DFT results

| Crystal | Space group | Method | ωp [eV] | rms Fermi velocity ⟨v_F²⟩^(1/2) [×10⁵ m/s] | Product of resistivity and mean free path [×10⁻¹⁶ Ω m²] | Smallest intraband plasma frequency [eV] | Maximum plasma energy ħω_p [eV] | Product of bulk resistivity and mean free path (ρ0λ) along the optimal axis [×10⁻¹⁶ Ω m²] |
|---|---|---|---|---|---|---|---|---|
| Ca₃Zn₂Al₄ | C2/m | DFT (r2SCAN) | 3.39 | 5.53 | 25.6 | 2.87 | 4.17 | 17.3 |
| BaAu2Zn6 | P4/mmm | DFT (r2SCAN) | 6.34 | 9.65 | 12.4 | 4.49 | 7.08 | 10.1 |
| C11b Hf₂Cu | - | DFT (r2SCAN) | 3.53 | 4.27 | 18.5 | 2.98 | 3.77 | 16.0 |
| Sr₃Pt₂In₃ | C2/m | DFT (r2SCAN) | 3.87 | 6.23 | 21.0 | 3.15 | 4.45 | 15.6 |